According to PBEsol, Fe2CoNi (#47) has a compression modulus of 188 GPa. At the r2SCAN level, the (0001) surface of Ni6ZnGa8 (R-3) (9.7 Å film) shows a surface energy σ of 1.55 J/m^2. According to SCAN+rVV10, neutral v_{Pd} (site 3 of 3) in MnPd5 (#38) (36-atom host supercell, Pd-rich regime) (remark: doubtful: it includes the strain energy of another functional's geometry) has a formation energy of 1.45 eV. According to PBEsol+D3(BJ), Sn substituting for Se in Ag3NO3Se (R3c) (1 in 4) (remark: doubtful: it includes the strain energy of another functional's geometry) has a substitution energy E_sub of -0.60 eV. At the HSE06 level, a neutral S vacancy (site 3 of 4) in ZrTi2VS8 (P-1) (36-atom cell, from the pure elements) (remark: doubtful: it includes the strain energy of another functional's geometry) shows a formation energy of 0.57 eV. According to PBEsol, Mg4CdHgZn2Se8 (#6) has a formation energy of -0.85 eV per atom. Measurements on undoped YCuO2 (phase not stated) find an optical gap of 3.5 eV. According to M05, Ag_{Cu} in delafossite YCuO2 (#166) (1 out of 7) has a theoretical max. energy gap near EF of 5.083 eV and a theoretical ε(lowest unoccupied) − ε(highest occupied) of 5.083 eV. At the r2SCAN level, a (1 1 0)-oriented surface of ScHfIrPd (#216) (film thickness 4.6 Å) shows a mean density of states in a window of roughly ±0.2 eV centred on EF of 0.713 states/eV per atom.